Computed values

orthorhombic Ga3Hf2 (Cmcm, No. 63) | PET-OMat-S (machine-learned potential) (remark: without LO-TO splitting) | maximum zone-center phonon frequency (no LO-TO splitting) 296 cm-1
rhombohedral GaHf2Mn3 (R-3m, No. 166), 5 GPa | HSE06 | calculated band gap E_g 0.0 eV
tetragonal AuPd2Ta (I4/mmm, No. 139) | SCAN+rVV10 | average DOS within approximately ±0.2 eV of the Fermi level 0.543 states/eV per atom | Fermi velocity averaged over the Fermi surface 3.922 10⁵ m/s
alpha-tungsten carbide | LDA | ΔE_f -0.3 eV atom⁻¹; vs experiment: formation enthalpy = -37.5 kJ/mol (simple hexagonal, 298 K)